Simulation summary

Al3PAsSb (P3m1), neutral V_{P} (site 2 of 2), vs. pure elements, 48 atoms/cell by PET-OMat-S+D3(BJ) (machine-learned potential) -> E_form 3.88 eV